{"compound": "tetragonal Au₄CoRu₄", "space_group": "#139", "method": "PBEsol+DMFT", "largest lasting moment of a d shell in the paramagnet [μB]": 1.630, "largest instantaneous moment of a d shell [μB]": 1.885, "mass enhancement of the quasiparticles": 2.260}
{"compound": "hexagonal CrS", "space_group": "#194", "method": "PBEsol+DMFT", "remark": "not the ground state", "largest lasting moment of a d shell in the paramagnet [μB]": 3.869, "largest instantaneous moment of a d shell [μB]": 4.015}
{"compound": "monoclinic CoCu₄Si₂S₇", "space_group": "#5", "method": "PBEsol+DMFT", "remark": "not the ground state", "largest lasting moment of a d shell in the paramagnet [μB]": 2.834, "largest instantaneous moment of a d shell [μB]": 2.876}
{"compound": "orthorhombic Al₃PtCo₂", "space_group": "#65", "method": "PBEsol+DMFT", "largest lasting moment of a d shell in the paramagnet [μB]": 0.220, "largest instantaneous moment of a d shell [μB]": 1.343, "mass enhancement of the quasiparticles": 1.411}
{"compound": "Sc3Ni2Ag", "space_group": "P4/mmm", "system": "-2.4% biaxial strain in the (100) plane", "method": "PBEsol+DMFT", "largest lasting moment of a d shell in the paramagnet [μB]": 0.042, "largest instantaneous moment of a d shell [μB]": 1.012, "mass enhancement of the quasiparticles": 1.101}
{"compound": "CuAl2-type Sn₂Fe", "method": "PBEsol+DMFT", "largest lasting moment of a d shell in the paramagnet [μB]": 1.180, "largest instantaneous moment of a d shell [μB]": 2.007, "mass enhancement of the quasiparticles": 3.179}
{"compound": "B20 RuGe", "method": "PBEsol+DMFT", "largest lasting moment of a d shell in the paramagnet [μB]": 0.081, "largest instantaneous moment of a d shell [μB]": 1.468}
{"compound": "orthorhombic Co₂S", "space_group": "#63", "method": "PBEsol+DMFT", "largest lasting moment of a d shell in the paramagnet [μB]": 0.323, "largest instantaneous moment of a d shell [μB]": 1.503, "mass enhancement of the quasiparticles": 1.645}
{"compound": "orthorhombic PtPdFeMg", "space_group": "#51", "system": "75% unlike-species pairs, Pmma ordering", "method": "PBEsol+DMFT", "largest lasting moment of a d shell in the paramagnet [μB]": 2.834, "largest instantaneous moment of a d shell [μB]": 2.944}
{"compound": "GaCoF6", "space_group": "R-3", "method": "PBEsol+DMFT", "largest lasting moment of a d shell in the paramagnet [μB]": 3.819, "largest instantaneous moment of a d shell [μB]": 3.841}
{"compound": "orthorhombic MnCrAs₂", "space_group": "#31", "system": "under biaxial strain of +1% in the (100) plane", "method": "PBEsol+DMFT", "largest lasting moment of a d shell in the paramagnet [μB]": 1.821, "largest instantaneous moment of a d shell [μB]": 2.541}
{"compound": "La2Mo2C3", "space_group": "C2/m", "system": "+1.5% biaxial strain in the (100) plane", "method": "PBEsol+DMFT", "largest lasting moment of a d shell in the paramagnet [μB]": 0.069, "largest instantaneous moment of a d shell [μB]": 1.737, "mass enhancement of the quasiparticles": 1.057}
{"compound": "rhombohedral Rh₃IrCaSr", "space_group": "#160", "system": "under biaxial strain of +1% in the (112̄0) plane", "method": "PBEsol+DMFT", "largest lasting moment of a d shell in the paramagnet [μB]": 0.130, "largest instantaneous moment of a d shell [μB]": 1.177, "mass enhancement of the quasiparticles": 1.169}
{"compound": "triclinic VS₃", "space_group": "#2", "method": "PBEsol+DMFT", "largest lasting moment of a d shell in the paramagnet [μB]": 1.012, "largest instantaneous moment of a d shell [μB]": 1.928, "mass enhancement of the quasiparticles": 3.215}
{"compound": "tetragonal Fe₂YC₂", "space_group": "#139", "method": "PBEsol+DMFT", "largest lasting moment of a d shell in the paramagnet [μB]": 0.114, "largest instantaneous moment of a d shell [μB]": 1.681, "mass enhancement of the quasiparticles": 1.200}
{"compound": "orthorhombic CuAgSrBaO₄", "space_group": "#47", "system": "+1.2% shear, axes [100] and [001]", "method": "PBEsol+DMFT", "largest lasting moment of a d shell in the paramagnet [μB]": 0.015, "largest instantaneous moment of a d shell [μB]": 0.392, "mass enhancement of the quasiparticles": 1.005}
{"compound": "orthorhombic NiLuO₃", "method": "PBEsol+DMFT", "largest lasting moment of a d shell in the paramagnet [μB]": 0.671, "largest instantaneous moment of a d shell [μB]": 1.384, "mass enhancement of the quasiparticles": 2.897}
{"compound": "cubic Cu₃CdO₄", "space_group": "#223", "method": "PBEsol+DMFT", "largest lasting moment of a d shell in the paramagnet [μB]": 0.816, "largest instantaneous moment of a d shell [μB]": 0.932}
{"compound": "tetragonal NiVSrAs₂", "space_group": "#119", "method": "PBEsol+DMFT", "largest lasting moment of a d shell in the paramagnet [μB]": 0.951, "largest instantaneous moment of a d shell [μB]": 2.108, "mass enhancement of the quasiparticles": 1.887}
{"compound": "L12 Pd₃Ti", "space_group": "#221", "method": "PBEsol+DMFT", "largest lasting moment of a d shell in the paramagnet [μB]": 0.196, "largest instantaneous moment of a d shell [μB]": 1.602, "mass enhancement of the quasiparticles": 1.227}
{"compound": "monoclinic InCuAg₂S₄", "space_group": "#5", "method": "PBEsol+DMFT", "largest lasting moment of a d shell in the paramagnet [μB]": 0.033, "largest instantaneous moment of a d shell [μB]": 0.471, "mass enhancement of the quasiparticles": 1.008}
{"compound": "tetragonal TiHfN", "space_group": "#129", "method": "PBEsol+DMFT", "largest lasting moment of a d shell in the paramagnet [μB]": 0.158, "largest instantaneous moment of a d shell [μB]": 1.613, "mass enhancement of the quasiparticles": 1.182}
{"compound": "NiPO4", "space_group": "I41md", "method": "PBEsol+DMFT", "largest lasting moment of a d shell in the paramagnet [μB]": 0.888, "largest instantaneous moment of a d shell [μB]": 1.365}
{"compound": "monoclinic RuLa₂LiO₆", "space_group": "#12", "method": "PBEsol+DMFT", "largest lasting moment of a d shell in the paramagnet [μB]": 2.305, "largest instantaneous moment of a d shell [μB]": 2.629}